DFT results

r²SCAN gives CrBr2 (C2/m) a volume per atom of 28.4 Å^3/atom.
r²SCAN predicts that CsAuO2 (Cmcm, no. 63) has an enthalpy of formation of -0.89 eV atom⁻¹.
PBE linear response, Monte Carlo predicts that FeIr (Pm-3m, no. 221) (transition: Néel) has an antiferromagnetic ordering temperature T_N from linear-response exchange parameters of 871 K.
r2SCAN+D4 predicts that Lu(OH)3 (P1, no. 1) has a density ρ of 5.48 g/cc and a formation energy with respect to competing phases of 41 meV/atom.